Simulation summary

DD-PBE0 on HSE06 geometries run on diamond-cubic Ge (space group Fd-3m), Mo on Ge's site, at the measured lattice, charge 0, spin 1, about Td symmetry finished: net spin on all the Ge atoms = 0.20 electrons, net spin on all the Mo atoms = 1.80 electrons
r²SCAN on HSE06 geometries run on rutile GeO2 (space group P42/mnm), Tc on Ge's site, charge +2, spin 1/2, about D2h symmetry finished: net spin on all the Ge atoms = 0.06 electrons, net spin on all the O atoms = 0.12 electrons, net spin on all the Tc atoms = 0.82 electrons